DFT (r2SCAN) run on Li2BeSiTe4 (P1) finished: theoretical lowest direct bandgap = 1.001 eV
DD-RSH-CAM+SOC run on C4Te6 (P21/c) finished: theoretical lowest direct bandgap = 0.984 eV, median optical transition energy = 2.973 eV
DFT (PBEsol) run on RbMgCuTe2 (I-4m2), +3% uniaxial strain along [110], other dimensions held finished: theoretical lowest direct bandgap = 1.540 eV
hybrid DFT (HSE06) run on Sn4GeTe5 (I4/mmm), [001] axis strained by +3%, remaining dimensions unchanged finished: theoretical lowest direct bandgap = 0.341 eV
optB86b-vdW run on LaFCl2 (R3m) finished: theoretical lowest direct bandgap = 4.198 eV
MS0 run on C3H6O (P21/c), at 3 GPa finished: theoretical lowest direct bandgap = 4.208 eV
RS-DDH run on BaSrBi4O8 (Cm) finished: theoretical lowest direct bandgap = 4.192 eV
TPSSh run on CsRbAg6Te4 (C2/m) finished: theoretical lowest direct bandgap = 2.931 eV
hybrid DFT (HSE06) run on Ga2Al2B3As7 (R3m), (0001) biaxial strain, ε = -1.5% finished: theoretical lowest direct bandgap = 1.042 eV, strain energy = 5.666 meV atom⁻¹, mean in-plane stress σ∥ (positive = tensile) = -3.248 GPa
GW (G0W0 from r2SCAN) run on rock-salt TlCl (Fm-3m), +1% biaxial strain in the (110) plane finished: theoretical lowest direct bandgap = 3.779 eV [observed: unstrained TlCl (CsCl structure, Pm-3m): smallest direct gap 3.41 eV (4.2 K, X6+ to X6-)]
rSCAN run on Ag5Te2Cl (C2/m) finished: theoretical lowest direct bandgap = 1.682 eV
DD-RSH-CAM run on Cs4Au2SbP (Amm2) finished: theoretical lowest direct bandgap = 1.945 eV